r²SCAN run on NiPd₅Si₃ [Amm2, no. 38] (remark: doubtful: the cell and its end members may not have kept one structure) finished: excess enthalpy over a mechanical mixture of P6̄2m Pd₂Si and P6̄2m Ni₂Si = 54.57 meV per atom